NaCl-type rubidium hydride, (110) face, d_slab = 12.6 Å
functional: GGA-PBEsol
film thickness (nucleus to nucleus): 10.36 Å
minimum distance between any two atoms: 2.826 Å

LaRuSi3 (I4mm), (100) face, d_slab = 8.5 Å
functional: r2SCAN meta-GGA
N(E) within ~0.2 eV of E_F: 0.423 states/eV per atom

SnNbVS6 (Cm)
functional: rev-vdW-DF2
N(E) within ~0.2 eV of E_F: 0.467 states/eV per atom
spin polarization P close to the Fermi level: 10.61 %
maximum local spin moment: 0.661 μ_B

In2Ga2As3Sb (P1), neutral Sb antisite on the As site (Sb_{As}) (site 2 of 3), supercell size: 32 atoms, reference: pure elements
functional: GGA-PBE
ΔE_f: 0.39 eV

Al2NP (Pmn2_1)
functional: GGA-PBEsol
VRH shear modulus G: 50.90 GPa
aggregate Young's modulus Y (VRH): 133.7 GPa
highest zone-center phonon frequency of the computed cell: 620.5 cm⁻¹
ν (Hill average): 0.313
H_V (empirical estimate): 7.686 GPa
aggregate compressional wave velocity V_P: 8.150 km s⁻¹

YAg2Au2In (Imm2)
functional: SCAN
N(E) within ~0.4 eV of E_F: 0.138 states/eV per atom

HfTaTe4 (P-3m1), Ti incorporated on the Hf sublattice (Ti_{Hf}), 1 out of 4
functional: r2SCAN+D3(BJ)
lattice parameter a: 3.802 Å
cell parameter along the c axis: 13.57 Å
avg. dopant–NN distance (6 neighbors): 2.786 Å
relative variation of the volume per atom: -1.415 %

ε-iron monosilicide (P2_13), (001) face, d_slab = 11.1 Å
functional: r2SCAN meta-GGA
remark: doubtful
average nearest-neighbor distance: 2.273 Å
film thickness (nucleus to nucleus): 9.579 Å
minimum distance between any two atoms: 2.255 Å

BaSc2ZrO6 (Pmc2_1)
functional: DFT-LDA
remark: doubtful
hole conductivity effective mass (directional harmonic mean): 1.574 m0

GeSi2 (C2/m), (001) surface, 22.5 Å film, hydrogen-capped
functional: HSE06@PBE
calculated smallest direct gap: 1.165 eV

Cd2Zn2Te3Se (R3m)
functional: GGA-PBEsol
remark: doubtful: the cell and its end members may not have kept one structure
CdZnSe2–CdZnTe2 mixing energy (R3m endmembers as reference): -1.861 meV/atom

Mg3La3Tl2Ga (P-6)
functional: GGA-PBEsol
N(E) within ~0.4 eV of E_F: 0.455 states/eV per atom